Relaxed structures from a DFT study of these cases:
- a regular Si-Si bond with added H and F near the interface of Si4O5N2 on Si(001)
- a regular Si-Si bond near the interface of Si4O5N2 on Si(001)

They can include metastable forms and reference structures, such as a clean host or a free molecule. Learned potentials proposed many of the starting structures, and made any amorphous part.

A periodic cell (FH7N22O54Si154), relaxed in r2SCAN:
238
Lattice="11.5491 0 0 0 11.5491 0 -0.5436 -0.5228 28.8671" pbc="T T T"
O 10.909 7.292 0.166
O 0.396 11.345 0.296
O 3.307 11.321 0.324
Si 10.302 11.417 0.496
Si 2.196 3.555 0.643
Si 9.296 3.845 0.576
O 5.156 6.021 0.589
Si 4.948 11.248 0.63
Si 4.573 7.53 0.652
Si 5.202 3.284 0.823
Si 9.464 7.444 1.003
Si 2.272 7.585 1.008
Si 1.847 11.347 1.116
Si 9.561 1.786 1.808
O 5.551 8.066 1.842
Si 5.472 5.234 2.035
Si 1.787 5.521 2.007
Si 9.55 9.577 1.955
Si 5.487 1.456 2.131
Si 1.836 1.824 2.223
Si 9.37 5.515 2.232
Si 5.532 9.657 2.288
Si 1.818 9.418 2.373
Si 7.584 1.716 3.258
Si 11.354 1.854 3.405
Si 7.384 5.602 3.417
Si 11.402 5.555 3.416
Si 7.616 9.648 3.386
Si 3.641 5.552 3.493
Si 11.337 9.45 3.506
Si 3.695 1.718 3.622
Si 3.686 9.559 3.737
Si 7.496 3.644 4.727
Si 7.496 7.605 4.699
Si 7.582 -0.071 4.813
Si 11.381 3.701 4.847
Si 11.354 7.491 4.802
Si 11.363 11.443 4.776
Si 3.697 3.68 4.905
Si 3.692 7.501 4.862
Si 3.641 11.443 5.046
Si 9.418 3.7 6.147
Si 9.407 7.524 6.125
Si 9.477 -0.111 6.186
Si 1.746 3.677 6.227
Si 5.642 3.664 6.205
Si 1.732 7.524 6.177
Si 5.634 7.541 6.17
Si 1.667 11.428 6.247
Si 5.659 11.418 6.216
Si 5.648 5.615 7.543
Si 9.42 5.623 7.531
Si 1.706 9.464 7.523
Si 5.612 9.463 7.533
Si 9.443 9.468 7.496
Si 1.727 1.777 7.603
Si 5.63 1.762 7.584
Si 9.461 1.798 7.553
Si 1.744 5.62 7.571
Si 3.684 1.748 8.909
Si 7.548 1.77 8.925
Si 11.366 1.778 8.945
Si 3.699 5.622 8.907
Si 7.534 5.62 8.938
Si 11.354 5.624 8.918
Si 3.648 9.48 8.855
Si 7.532 9.464 8.886
Si 11.355 9.473 8.891
Si 3.664 7.584 10.244
Si -0.175 -0.168 10.288
Si 3.666 -0.18 10.258
Si 7.53 -0.17 10.259
Si -0.174 3.689 10.288
Si 3.689 3.669 10.256
Si 7.524 3.684 10.281
Si -0.174 7.578 10.265
Si 7.536 7.563 10.276
Si 9.439 -0.206 11.633
Si 5.592 -0.131 11.605
Si 1.773 3.649 11.627
Si 9.444 3.63 11.621
Si 5.596 3.7 11.637
Si 1.749 7.549 11.643
Si 9.468 7.573 11.631
Si 5.586 7.658 11.602
Si 1.767 -0.182 11.654
Si 9.508 5.589 12.873
Si 5.526 5.709 12.874
Si 1.734 1.734 13.035
Si 9.383 1.695 12.993
Si 5.548 1.76 13.004
Si 1.754 5.577 12.958
Si 5.686 9.57 13.038
Si 1.818 9.461 13.054
Si 9.472 9.465 13.066
Si 7.525 5.768 14.044
Si -0.249 1.541 14.329
Si -0.179 5.364 14.291
Si 3.662 5.739 14.34
Si 7.455 1.709 14.38
Si 3.654 1.852 14.428
Si -0.126 9.33 14.395
Si 3.792 9.58 14.405
Si 7.585 9.617 14.509
Si 7.267 3.852 15.277
Si -0.002 7.294 15.581
Si 7.614 7.538 15.592
Si 11.143 3.376 15.712
Si 3.734 -0.058 15.809
Si 3.561 3.845 15.759
Si 3.893 7.677 15.756
Si -0.189 11.22 15.801
Si 7.616 -0.027 16.068
Si 9.005 3.821 16.73
Si 5.582 4.468 16.811
Si 9.571 7.046 16.788
Si 5.831 6.832 16.924
Si 1.73 0.112 17.038
H 1.66 1.621 16.955
Si 1.523 3.787 17.028
Si 1.935 7.374 16.955
Si 5.564 -0.038 17.324
F 0.767 5.189 17.389
N 9.269 5.385 17.393
Si 9.687 -0.08 17.482
O 8.268 2.732 17.785
H 2.568 6.29 17.764
O 1.355 8.421 18.094
O 5.321 10.109 18.211
O 6.019 3.962 18.347
O 10.245 1.081 18.542
N 5.629 1.342 18.455
O 2.06 3.414 18.523
O 6.263 7.001 18.504
N 9.792 7.569 18.45
O 9.504 10.181 18.454
Si 6.87 2.602 18.622
Si 9.624 5.935 18.953
Si 1.823 -0.036 19.415
Si 9.403 8.896 19.435
O 10.979 5.286 19.532
N 3.543 -0.103 19.637
O 3.388 8.673 19.636
Si 4.409 9.938 19.573
Si 1.756 8.49 19.663
Si 4.531 1.309 19.83
Si 7.1 7.072 19.894
N 1.01 1.457 20.031
N 7.804 8.658 20.016
Si 10.83 1.304 20.063
O 7.376 2.339 20.128
Si 1.92 2.98 20.078
N 8.409 5.9 20.132
N 1.171 10.06 20.165
O 1.254 7.105 20.453
N 3.474 2.494 20.642
O 7.568 -0.294 20.796
Si 0.397 5.689 20.761
O 10.37 9.021 20.787
O 5.423 9.711 20.811
O 10.118 2.507 20.89
O 1.341 4.317 20.905
H 6.094 6.879 20.939
O 10.523 -0.004 20.954
Si 7.028 9.751 21.065
Si 7.049 1.185 21.246
Si -0.152 10.221 21.243
N 5.372 1.133 21.373
Si 9.001 5.651 21.729
N 10.749 5.894 22.025
H 2.934 0.466 22.137
Si 3.89 1.576 22.119
O 8.633 4.164 22.247
Si 9.249 2.675 22.272
O 7.994 1.655 22.469
O 8.094 6.706 22.559
O 7.327 9.284 22.603
O 0.46 10.408 22.742
Si 7.23 7.831 23.321
O 5.64 7.45 23.37
O 10.191 2.433 23.555
O 3.95 2.039 23.68
H 1.266 4.751 23.735
Si 10.962 6.18 23.714
O 10.803 7.764 24.072
Si 0.989 10.91 24.216
H 7.074 4.394 24.324
N 0.862 5.478 24.311
O 3.223 8.103 24.346
O 2.506 -0.066 24.399
O 9.652 5.55 24.458
O 0.067 0.585 24.713
Si 4.706 7.522 24.69
Si 3.576 1.035 24.945
N 7.837 7.758 24.923
Si 10.471 1.688 24.958
N 7.111 4.959 25.161
N 0.875 9.493 25.159
Si 8.386 6.093 25.316
O 4.908 0.261 25.44
O 4.6 6.032 25.365
Si 10.901 8.764 25.351
O 9.788 9.93 25.429
O 9.184 0.935 25.593
Si 2.198 8.512 25.559
N 5.379 8.622 25.829
O 10.944 2.826 25.988
Si 1.35 5.559 25.967
Si 7.06 8.834 26.041
N 7.27 10.555 26.029
O 3.027 1.951 26.158
Si 5.733 5.149 26.159
O 1.814 7.085 26.227
Si 8.895 11.027 26.24
O 2.479 4.476 26.39
Si 5.933 -0.082 26.666
O 10.869 7.922 26.726
O 2.964 9.388 26.668
N 5.099 3.676 26.789
N 8.868 6.154 26.944
Si 3.404 3.296 27.018
N 0.01 5.269 27.015
Si 4.458 9.103 27.182
O 6.491 1.3 27.306
Si -0.398 3.635 27.361
O 6.291 6.037 27.411
Si 10.455 6.516 27.428
O 7.456 8.382 27.557
O 9.228 11.026 27.831
Si 6.084 2.759 27.924
Si 7.624 6.793 27.947
N 5.108 10.536 27.894
O 0.734 2.83 28.178
O 4.379 7.886 28.224
O 9.915 3.628 28.37
O 7.448 3.447 28.459
H 1.208 7.316 28.522
N 3.195 2.995 28.732

A periodic cell (FH7N22O54Si154, charge +1, net moment 1 μB), relaxed in r2SCAN:
238
Lattice="11.5491 0 0 0 11.5491 0 -0.5436 -0.5228 28.8671" pbc="T T T"
O 10.912 7.3 0.167
O 3.31 11.325 0.317
O 0.4 11.35 0.293
Si 10.306 11.421 0.49
Si 2.202 3.556 0.642
Si 9.3 3.85 0.585
O 5.161 6.025 0.59
Si 4.95 11.25 0.627
Si 4.577 7.533 0.652
Si 5.211 3.287 0.827
Si 9.466 7.449 1.005
Si 2.275 7.591 1.006
Si 1.85 11.352 1.112
Si 9.561 1.789 1.808
O 5.549 8.071 1.844
Si 5.474 5.239 2.038
Si 1.788 5.527 2.004
Si 9.548 9.585 1.954
Si 5.489 1.457 2.133
Si 1.837 1.828 2.222
Si 9.367 5.523 2.237
Si 5.531 9.663 2.289
Si 1.818 9.425 2.372
Si 7.584 1.723 3.26
Si 11.354 1.861 3.404
Si 7.382 5.614 3.423
Si 11.403 5.563 3.417
Si 7.614 9.659 3.387
Si 3.64 5.562 3.493
Si 11.336 9.46 3.505
Si 3.695 1.728 3.622
Si 3.684 9.57 3.738
Si 7.492 3.654 4.729
Si 7.493 7.618 4.703
Si 7.579 -0.06 4.817
Si 11.377 3.708 4.848
Si 11.353 7.501 4.801
Si 11.36 11.452 4.778
Si 3.692 3.691 4.903
Si 3.691 7.513 4.864
Si 3.637 11.454 5.048
Si 9.414 3.708 6.15
Si 9.406 7.535 6.125
Si 9.473 -0.099 6.19
Si 1.741 3.689 6.227
Si 5.635 3.68 6.203
Si 1.73 7.538 6.178
Si 5.631 7.56 6.176
Si 5.653 11.435 6.219
Si 1.663 -0.106 6.25
Si 5.641 5.631 7.543
Si 9.416 5.634 7.53
Si 1.704 9.479 7.526
Si 5.609 9.484 7.541
Si 9.442 9.478 7.497
Si 1.718 1.792 7.607
Si 5.616 1.783 7.585
Si 9.45 1.808 7.561
Si 1.74 5.633 7.569
Si 3.673 1.77 8.917
Si 7.529 1.786 8.928
Si 3.692 5.641 8.909
Si 7.528 5.632 8.935
Si 11.349 5.64 8.917
Si 3.642 9.502 8.862
Si 7.534 9.482 8.89
Si 11.352 9.491 8.893
Si 11.358 1.795 8.952
Si 3.652 7.603 10.247
Si -0.182 -0.151 10.293
Si 3.654 -0.157 10.267
Si 7.52 -0.15 10.266
Si -0.181 3.711 10.293
Si 3.679 3.694 10.264
Si 7.515 3.701 10.283
Si -0.181 7.594 10.264
Si 7.521 7.575 10.269
Si 5.581 -0.151 11.613
Si 9.431 -0.144 11.638
Si 1.763 3.678 11.638
Si 5.589 3.706 11.642
Si 9.436 3.659 11.625
Si 1.739 7.576 11.65
Si 9.452 7.601 11.615
Si 5.574 7.655 11.603
Si 1.755 -0.154 11.667
Si 9.485 5.626 12.865
Si 5.501 5.713 12.887
Si 5.583 1.745 12.983
Si 9.429 1.749 13.03
Si 1.744 1.767 13.047
Si 1.747 5.61 12.971
Si 9.412 9.51 13.023
Si 1.796 9.485 13.064
Si 5.63 9.545 13.061
Si 7.507 5.79 14.049
Si -0.202 5.455 14.287
Si -0.2 9.48 14.333
Si -0.204 1.697 14.408
Si 7.481 1.734 14.376
Si 3.7 1.809 14.385
Si 3.644 5.712 14.371
Si 3.743 9.534 14.469
Si 7.548 9.649 14.498
Si 7.304 3.873 15.286
Si -0.179 7.448 15.48
Si 7.47 7.579 15.595
Si 3.64 3.761 15.716
Si -0.172 -0.236 15.812
Si 3.732 -0.069 15.816
Si 11.234 3.579 15.81
Si 3.764 7.609 15.855
Si 7.621 -0.004 16.056
Si 9.037 3.854 16.743
Si 9.438 7.063 16.709
Si 5.605 4.437 16.821
Si 1.672 7.348 16.883
H 1.729 1.744 16.963
Si 1.733 3.275 16.999
Si 5.744 6.796 16.967
Si 1.774 11.211 17.046
Si 5.579 -0.033 17.306
N 9.27 5.45 17.415
F 1.78 5.83 17.434
Si 9.689 -0.044 17.471
O 8.303 2.77 17.796
O 1.183 8.134 18.248
O 5.369 10.103 18.189
H 10.946 7.849 18.337
N 5.652 1.339 18.445
O 6.044 3.954 18.365
O 10.239 1.105 18.54
O 6.28 6.958 18.518
N 9.937 7.647 18.456
O 9.511 10.203 18.458
Si 6.898 2.593 18.622
O 2.017 3.58 18.584
Si 9.723 5.931 18.958
Si 1.849 -0.071 19.388
O 11.152 5.399 19.453
O 3.39 8.657 19.514
Si 9.374 8.985 19.498
Si 4.422 9.925 19.52
N 3.57 -0.117 19.611
Si 1.787 8.436 19.739
Si 4.555 1.297 19.822
Si 7.121 7.024 19.899
Si 10.866 1.313 20.042
N 1.047 1.443 19.974
N 7.797 8.632 19.993
O 7.419 2.303 20.116
Si 1.945 2.98 20.084
N 8.507 5.929 20.112
N 1.208 10.021 20.19
N 3.499 2.479 20.631
O 1.352 7.089 20.619
O 7.566 -0.335 20.775
Si 0.469 5.671 20.815
O 10.375 9.043 20.804
O 5.404 9.655 20.779
O 10.56 -0.003 20.923
O 10.172 2.516 20.885
O 1.347 4.272 20.976
H 6.138 6.793 20.953
Si 6.999 9.723 21.057
Si 7.076 1.157 21.236
Si -0.115 10.236 21.263
N 5.399 1.116 21.361
Si 9.035 5.644 21.743
N 10.771 5.87 22.021
H 2.965 0.444 22.124
Si 3.915 1.56 22.115
O 8.637 4.148 22.205
Si 9.279 2.666 22.261
O 8.042 1.62 22.443
O 8.1 6.704 22.527
O 7.317 9.256 22.58
O 0.472 10.434 22.755
Si 7.231 7.81 23.322
O 5.644 7.428 23.364
O 10.207 2.445 23.554
O 3.973 2.031 23.669
Si 10.979 6.167 23.723
H 1.205 4.661 23.784
O 10.832 7.752 24.069
Si 1.002 10.925 24.239
H 7.081 4.374 24.332
N 0.872 5.457 24.313
O 3.233 8.101 24.337
O 2.52 -0.059 24.398
O 9.643 5.545 24.426
O 0.081 0.603 24.725
Si 4.711 7.512 24.69
Si 3.595 1.038 24.947
N 7.849 7.749 24.913
Si 10.475 1.697 24.965
N 7.115 4.955 25.158
N 0.885 9.497 25.159
Si 8.393 6.082 25.318
Si 10.912 8.763 25.35
O 4.925 0.263 25.438
O 4.605 6.025 25.365
O 9.797 9.928 25.413
O 9.187 0.931 25.577
Si 2.209 8.513 25.553
N 5.389 8.615 25.822
O 10.93 2.839 25.995
Si 1.36 5.555 25.974
Si 7.07 8.831 26.035
N 7.279 10.551 26.02
O 3.037 1.957 26.15
Si 5.739 5.144 26.162
O 1.813 7.086 26.211
Si 8.904 11.024 26.231
O 2.49 4.477 26.395
Si 5.946 -0.084 26.668
O 10.874 7.923 26.722
O 2.978 9.386 26.66
N 5.109 3.672 26.791
N 8.881 6.148 26.939
Si 3.414 3.296 27.023
N 0.02 5.272 27.021
Si 4.47 9.099 27.179
O 6.502 1.297 27.308
Si -0.392 3.639 27.372
O 6.301 6.037 27.406
Si 10.465 6.519 27.433
O 7.474 8.378 27.546
O 9.24 11.027 27.82
Si 6.097 2.757 27.928
Si 7.634 6.79 27.945
N 5.117 10.533 27.891
O 0.748 2.829 28.17
O 4.388 7.881 28.219
O 9.933 3.639 28.394
O 7.462 3.447 28.451
H 1.212 7.324 28.52
N 3.205 2.994 28.735

A periodic cell (FH7N22O54Si154, charge +2), relaxed in r2SCAN:
238
Lattice="11.5491 0 0 0 11.5491 0 -0.5436 -0.5228 28.8671" pbc="T T T"
O 10.915 7.291 0.169
O 0.399 11.354 0.327
O 3.312 11.334 0.355
Si 10.302 11.423 0.493
Si 2.199 3.555 0.648
Si 9.299 3.846 0.555
O 5.154 6.022 0.601
Si 4.586 7.537 0.649
Si 4.959 11.262 0.615
Si 5.199 3.276 0.812
Si 9.468 7.448 0.993
Si 2.282 7.589 1.002
Si 1.85 11.356 1.128
Si 9.563 1.795 1.818
O 5.566 8.078 1.839
Si 5.479 5.231 2.036
Si 1.8 5.529 2.029
Si 9.548 9.579 1.964
Si 5.501 1.463 2.147
Si 9.386 5.518 2.227
Si 1.839 1.837 2.254
Si 5.541 9.662 2.297
Si 1.821 9.41 2.386
Si 7.595 1.724 3.269
Si 11.353 1.865 3.414
Si 7.4 5.601 3.412
Si 11.409 5.558 3.419
Si 7.622 9.659 3.398
Si 3.654 5.552 3.5
Si 11.336 9.468 3.508
Si 3.707 1.723 3.63
Si 3.686 9.566 3.741
Si 7.505 3.657 4.739
Si 7.506 7.611 4.701
Si 7.592 -0.062 4.829
Si 11.368 7.502 4.807
Si 11.37 11.45 4.794
Si 3.703 3.688 4.922
Si 11.383 3.713 4.865
Si 3.708 7.505 4.874
Si 3.653 11.442 5.061
Si 9.416 7.54 6.124
Si 9.482 -0.098 6.199
Si 1.752 3.689 6.236
Si 5.65 3.68 6.212
Si 9.423 3.71 6.161
Si 1.744 7.541 6.18
Si 5.649 7.561 6.176
Si 5.669 11.435 6.228
Si 1.674 -0.106 6.258
Si 5.649 5.635 7.546
Si 9.432 5.641 7.532
Si 1.726 9.477 7.536
Si 5.627 9.483 7.547
Si 9.458 9.48 7.503
Si 1.735 1.791 7.615
Si 5.631 1.783 7.593
Si 9.467 1.808 7.568
Si 1.753 5.636 7.574
Si 3.688 1.767 8.921
Si 7.547 1.784 8.93
Si 3.706 5.647 8.91
Si 7.542 5.649 8.931
Si 11.363 5.647 8.918
Si 3.665 9.502 8.87
Si 7.55 9.49 8.896
Si 11.366 9.493 8.896
Si 11.373 1.792 8.955
Si -0.16 -0.151 10.295
Si 3.673 -0.156 10.274
Si 7.534 -0.145 10.274
Si -0.161 3.713 10.284
Si 3.692 3.696 10.255
Si 7.536 3.711 10.262
Si -0.158 7.596 10.267
Si 3.671 7.603 10.253
Si 7.542 7.586 10.272
Si 5.595 -0.146 11.63
Si 9.451 -0.137 11.637
Si 1.778 3.679 11.632
Si 5.614 3.707 11.615
Si 9.451 3.676 11.61
Si 9.475 7.619 11.623
Si 5.596 7.667 11.609
Si 1.773 -0.16 11.674
Si 1.758 7.581 11.658
Si 9.518 5.636 12.857
Si 5.541 5.703 12.852
Si 1.759 1.768 13.036
Si 5.596 1.77 12.979
Si 9.433 1.77 13.007
Si 1.77 5.607 12.96
Si 9.438 9.528 13.034
Si 1.817 9.483 13.077
Si 5.64 9.549 13.079
Si 7.535 5.779 14.042
Si -0.172 5.461 14.294
Si 3.693 5.669 14.327
Si -0.204 1.711 14.383
Si 7.497 1.726 14.378
Si 3.711 1.808 14.389
Si -0.18 9.48 14.361
Si 3.755 9.502 14.5
Si 7.567 9.635 14.51
Si 7.34 3.861 15.279
Si -0.164 7.436 15.504
Si 7.54 7.551 15.581
Si 3.661 3.761 15.713
Si -0.181 -0.18 15.789
Si 3.733 -0.059 15.808
Si -0.287 3.569 15.796
Si 3.817 7.502 15.829
Si 7.623 -0.015 16.058
Si 9.067 3.853 16.766
Si 5.642 4.435 16.805
Si 9.485 7.082 16.797
Si 1.706 7.768 16.848
F 1.786 9.406 16.868
Si 1.741 0.275 17.018
H 1.708 1.777 17
Si 1.716 4.054 17.027
Si 5.811 6.79 16.959
H 1.624 5.555 17.081
Si 5.571 -0.044 17.32
N 9.324 5.419 17.416
Si 9.695 -0.034 17.489
O 8.303 2.75 17.779
O 5.344 10.094 18.19
O 6.052 3.94 18.344
N 5.653 1.33 18.443
O 1.385 7.56 18.416
N 9.789 7.627 18.419
O 9.498 10.219 18.444
O 10.249 1.117 18.545
O 6.313 6.96 18.505
Si 6.905 2.581 18.623
O 2.009 3.6 18.566
Si 9.735 5.999 18.967
Si 1.843 -0.067 19.362
Si 9.398 8.931 19.428
O 11.159 5.442 19.486
N 3.56 -0.127 19.613
O 3.416 8.64 19.575
Si 4.426 9.917 19.553
Si 4.544 1.292 19.816
Si 1.82 8.317 19.785
Si 7.157 7.049 19.896
N 1.044 1.452 19.992
N 7.81 8.655 20.008
N 1.188 9.96 20.046
Si 10.867 1.304 20.062
O 7.413 2.303 20.12
Si 1.929 2.993 20.072
N 8.503 5.911 20.126
N 3.492 2.489 20.604
O 7.574 -0.318 20.799
O 1.363 7.097 20.832
O 10.379 9.003 20.766
O 5.423 9.689 20.801
O 10.59 -0.036 20.912
O 10.147 2.487 20.907
Si 0.458 5.681 20.859
H 6.152 6.821 20.933
O 1.337 4.268 20.984
Si 7.026 9.731 21.069
Si 7.061 1.161 21.247
Si -0.097 10.175 21.184
N 5.382 1.125 21.359
Si 9.013 5.624 21.742
H 2.934 0.475 22.113
Si 3.897 1.579 22.099
N 10.743 5.833 22.051
O 8.604 4.138 22.228
Si 9.251 2.663 22.275
O 8.008 1.626 22.469
O 8.098 6.679 22.564
O 7.324 9.258 22.602
O 0.554 10.358 22.668
Si 7.231 7.806 23.32
O 5.642 7.424 23.371
O 10.18 2.459 23.571
O 3.955 2.034 23.665
Si 10.957 6.146 23.732
H 1.252 4.71 23.756
O 10.795 7.732 24.081
Si 1.01 10.882 24.162
H 7.067 4.378 24.343
N 0.862 5.454 24.322
O 3.226 8.096 24.344
O 2.517 -0.08 24.387
O 9.646 5.519 24.478
O 0.054 0.548 24.616
Si 4.705 7.514 24.687
Si 3.581 1.028 24.927
Si 10.497 1.669 24.938
N 7.835 7.743 24.927
N 0.875 9.481 25.132
N 7.105 4.947 25.178
Si 8.382 6.079 25.323
Si 10.904 8.749 25.345
O 4.917 0.266 25.436
O 4.594 6.032 25.382
O 9.789 9.912 25.434
Si 2.195 8.503 25.549
O 9.217 0.929 25.608
N 5.38 8.623 25.824
O 11.026 2.778 25.98
Si 1.351 5.551 25.971
Si 7.063 8.831 26.035
N 7.279 10.554 26.03
O 3.03 1.94 26.149
Si 5.728 5.149 26.167
O 1.813 7.078 26.23
Si 8.907 11.02 26.235
O 2.474 4.469 26.413
Si 5.944 -0.079 26.654
O 10.878 7.917 26.73
O 2.955 9.38 26.669
N 5.094 3.673 26.797
Si 3.403 3.283 27.006
N 0.007 5.256 27.021
N 8.865 6.151 26.953
Si 4.454 9.106 27.168
O 6.504 1.298 27.31
Si -0.394 3.616 27.342
O 6.285 6.032 27.428
Si 10.456 6.511 27.425
O 7.451 8.384 27.559
O 9.235 11.018 27.836
Si 6.082 2.754 27.915
Si 7.619 6.797 27.943
N 5.103 10.543 27.888
O 0.71 2.829 28.218
O 4.384 7.903 28.232
O 9.882 3.584 28.31
O 7.419 3.458 28.496
H 1.206 7.319 28.522
N 3.191 2.98 28.736

A periodic cell (FH7N22O54Si154), relaxed in r2SCAN:
238
Lattice="11.5491 0 0 0 11.5491 0 -0.5436 -0.5228 28.8671" pbc="T T T"
O 10.909 7.293 0.166
O 0.396 11.349 0.293
O 3.306 11.324 0.318
Si 10.301 11.417 0.49
Si 2.198 3.553 0.644
Si 9.297 3.843 0.578
O 5.15 6.021 0.589
Si 4.947 11.247 0.623
Si 4.572 7.532 0.651
Si 5.204 3.281 0.824
Si 9.463 7.446 1.003
Si 2.27 7.589 1.006
Si 1.847 11.35 1.112
Si 9.559 1.786 1.807
O 5.549 8.068 1.84
Si 5.47 5.235 2.035
Si 1.787 5.524 2.006
Si 9.548 9.581 1.953
Si 5.486 1.453 2.131
Si 1.835 1.825 2.224
Si 9.368 5.518 2.231
Si 5.53 9.661 2.285
Si 1.817 9.423 2.372
Si 7.582 1.72 3.259
Si 11.352 1.858 3.405
Si 7.382 5.608 3.417
Si 11.401 5.558 3.416
Si 7.614 9.655 3.385
Si 3.64 5.559 3.493
Si 11.336 9.457 3.505
Si 3.694 1.723 3.622
Si 3.684 9.567 3.736
Si 7.492 3.651 4.728
Si 7.494 7.613 4.699
Si 7.579 -0.064 4.815
Si 11.376 3.705 4.848
Si 11.354 7.498 4.799
Si 11.359 11.449 4.778
Si 3.692 3.688 4.903
Si 3.692 7.511 4.863
Si 3.638 11.45 5.047
Si 9.407 7.532 6.123
Si 1.663 -0.111 6.249
Si 9.474 -0.103 6.189
Si 1.741 3.686 6.227
Si 5.636 3.678 6.202
Si 9.414 3.705 6.151
Si 1.731 7.534 6.177
Si 5.634 7.557 6.173
Si 5.654 11.431 6.219
Si 5.643 5.629 7.542
Si 9.418 5.632 7.53
Si 1.705 9.475 7.526
Si 5.612 9.48 7.54
Si 9.444 9.474 7.497
Si 1.719 1.788 7.605
Si 5.619 1.78 7.583
Si 9.452 1.804 7.561
Si 1.741 5.63 7.569
Si 3.674 1.766 8.913
Si 7.532 1.783 8.928
Si 3.693 5.64 8.908
Si 7.531 5.631 8.934
Si 11.352 5.638 8.918
Si 3.645 9.498 8.861
Si 7.537 9.478 8.89
Si 11.354 9.486 8.894
Si 11.361 1.791 8.952
Si 3.655 7.601 10.249
Si -0.178 -0.155 10.294
Si 3.659 -0.161 10.264
Si 7.523 -0.154 10.266
Si -0.177 3.708 10.292
Si 3.682 3.69 10.259
Si 7.523 3.7 10.28
Si -0.177 7.592 10.268
Si 7.525 7.573 10.272
Si 5.585 -0.16 11.614
Si 9.434 -0.149 11.637
Si 1.768 3.682 11.636
Si 5.594 3.702 11.631
Si 9.442 3.66 11.626
Si 5.577 7.65 11.605
Si 9.456 7.598 11.62
Si 1.763 -0.159 11.665
Si 1.744 7.577 11.655
Si 9.495 5.623 12.873
Si 5.507 5.702 12.88
Si 5.596 1.744 12.972
Si 9.433 1.747 13.027
Si 1.754 1.767 13.035
Si 1.749 5.611 12.976
Si 9.415 9.509 13.026
Si 1.801 9.488 13.072
Si 5.632 9.537 13.067
Si 7.508 5.782 14.042
Si -0.193 5.481 14.302
Si -0.199 9.487 14.336
Si -0.193 1.71 14.395
Si 7.484 1.728 14.377
Si 3.715 1.822 14.368
Si 3.654 5.712 14.366
Si 3.75 9.529 14.482
Si 7.549 9.628 14.503
Si 7.322 3.867 15.285
Si -0.192 7.472 15.502
Si 7.508 7.551 15.59
Si 3.652 3.763 15.709
Si -0.183 -0.208 15.792
Si 3.747 -0.037 15.795
Si 11.245 3.583 15.798
Si 3.764 7.589 15.867
Si 7.62 -0.014 16.054
Si 9.055 3.855 16.75
Si 5.621 4.441 16.813
Si 9.458 7.095 16.784
Si 1.655 7.309 16.895
H 1.745 1.773 16.968
Si 1.74 3.276 16.991
Si 5.768 6.803 16.959
H 1.945 9.637 16.972
Si 1.783 11.129 17.016
Si 5.577 -0.036 17.309
F 1.74 5.733 17.272
N 9.3 5.426 17.405
Si 9.686 -0.043 17.469
O 8.299 2.757 17.783
O 5.347 10.103 18.19
O 1.243 7.946 18.325
N 5.654 1.336 18.448
O 6.043 3.948 18.357
N 9.763 7.625 18.421
O 10.241 1.115 18.528
O 6.292 6.968 18.509
O 9.494 10.225 18.453
Si 6.902 2.592 18.62
O 2.016 3.594 18.577
Si 9.713 5.996 18.948
Si 1.844 -0.081 19.375
Si 9.394 8.933 19.426
O 11.137 5.434 19.467
Si 4.424 9.924 19.543
N 3.564 -0.116 19.615
O 3.402 8.656 19.566
Si 4.549 1.298 19.818
Si 1.794 8.389 19.768
Si 7.148 7.049 19.888
Si 10.864 1.306 20.032
N 1.045 1.44 19.951
N 7.805 8.655 20.013
O 7.415 2.309 20.12
Si 1.933 2.984 20.073
N 8.491 5.906 20.123
N 1.208 10.001 20.161
N 3.489 2.483 20.625
O 1.372 7.08 20.72
O 7.572 -0.32 20.802
Si 0.455 5.678 20.82
O 10.374 9.023 20.771
O 5.416 9.689 20.798
O 10.571 -0.012 20.913
O 10.166 2.5 20.888
H 6.152 6.824 20.936
O 1.329 4.263 20.974
Si 7.019 9.73 21.067
Si 7.069 1.165 21.242
Si -0.124 10.204 21.224
N 5.391 1.13 21.363
Si 9.021 5.63 21.731
N 10.756 5.851 22.034
H 2.953 0.452 22.121
Si 3.903 1.567 22.106
O 8.633 4.139 22.229
Si 9.274 2.66 22.261
O 8.027 1.629 22.457
O 8.102 6.68 22.558
O 7.315 9.257 22.602
O 0.469 10.404 22.729
Si 7.231 7.803 23.317
O 5.642 7.418 23.368
O 10.206 2.431 23.553
O 3.956 2.03 23.667
H 1.264 4.722 23.746
Si 10.965 6.153 23.721
O 10.807 7.74 24.071
Si 0.994 10.901 24.206
H 7.078 4.373 24.334
N 0.865 5.455 24.317
O 3.227 8.089 24.34
O 2.511 -0.074 24.39
O 9.651 5.528 24.463
O 0.072 0.574 24.707
Si 4.707 7.506 24.688
Si 3.581 1.028 24.936
N 7.838 7.741 24.92
Si 10.479 1.679 24.955
N 0.877 9.481 25.146
N 7.111 4.946 25.166
Si 8.387 6.078 25.319
Si 10.904 8.751 25.344
O 4.914 0.257 25.433
O 4.6 6.021 25.371
O 9.79 9.917 25.422
O 9.189 0.924 25.583
Si 2.2 8.501 25.55
N 5.38 8.612 25.822
O 10.948 2.814 25.991
Si 1.353 5.548 25.971
Si 7.062 8.825 26.033
N 7.273 10.547 26.022
O 3.03 1.945 26.149
Si 5.734 5.139 26.163
O 1.814 7.076 26.223
Si 8.899 11.017 26.232
O 2.482 4.468 26.397
Si 5.937 -0.088 26.66
O 10.872 7.915 26.723
O 2.966 9.38 26.658
N 5.101 3.666 26.791
N 8.87 6.147 26.946
Si 3.407 3.286 27.018
N 0.011 5.263 27.018
Si 4.46 9.097 27.174
O 6.494 1.292 27.304
Si -0.396 3.627 27.362
O 6.293 6.029 27.414
Si 10.457 6.511 27.429
O 7.457 8.376 27.551
O 9.231 11.02 27.824
Si 6.088 2.75 27.924
Si 7.625 6.789 27.947
N 5.107 10.531 27.887
O 0.736 2.825 28.18
O 4.38 7.882 28.22
O 9.917 3.623 28.372
O 7.45 3.441 28.457
H 1.207 7.32 28.52
N 3.198 2.986 28.732
